Simulation summary

We ran PBE on tetragonal Li3ScCu2Ge2 in #122 and found that its magnetic moment per atom is 0.00 μB/atom.